formula; symmetry; theory; formation energy [eV/atom]; experimental value
chalcopyrite cadmium tin arsenide; -; HSE06+D3; -0.13; formation enthalpy = -60.7 kJ/mol
Hf₂Mn₃Ta; P4/mmm, No. 123; r2SCAN; -0.03; -